Simulation summary

Crystal	Symmetry	Case	Functional	Remark	Result
InScY2O	P4/mmm	-	SevenNet-l3i5 (machine-learned potential)	without LO-TO splitting	ω_max(Γ) 290 cm-1
Sn5Ge2Si3	R3m	-	MN15-L	-	calculated band-gap energy 0.00 eV
AgHI2	I4/mcm	-	r2SCAN+D4	-	V/N 25.7 A^3/atom
HgAlSc2	Fm-3m	-	DFT-HSE06	without LO-TO splitting	ω_max(Γ) 261 cm-1
BiSnAu	F-43m	-	DFT-HSE06	-	V/N 27.1 A^3/atom
InPtZr	F-43m	-	DFT-PBEsol	-	V/N 21.5 A^3/atom
Cd2YPO6	R-3	-	r2SCAN+rVV10	-	V/N 11.1 A^3/atom
PbSn4Si3	R3m	keeping the Sn4GeSi3 lattice	DFT-HSE06	-	N(E) within ~0.2 eV of EF 0.107 states/eV per atom